Calculations on the initial uptake of bis(cyclopentadienyl)ruthenium after the inhibitor acetylacetone (enol) (100 Pa; a layer with a one-molecule gap in each cell wherever it stays) on Ru(0001) (clean) vs. a-SiO2 (4.1 OH nm⁻²) (precursor at 10 Pa) with transition-state theory on rev-vdW-DF2//r2SCAN+rVV10 (no better than guessing on published processes) (remark: this method missed its lab check on sticking probabilities; first steps on ideal surfaces, not a film's selectivity; one patch of a glass that a learned potential made; the slab has a lower form; this approach missed its lab check on selectivity; uptake on Ru(0001) may be too high) yield a log10 of the uptake selectivity for Ru(0001) over SiO2 (ratio of rates) at 150 °C of 17.7, a log10 of the uptake selectivity for Ru(0001) over SiO2 (ratio of rates) at 250 °C of 13.5 and a log10 of the uptake selectivity for Ru(0001) over SiO2 (ratio of rates) at 350 °C of 10.7.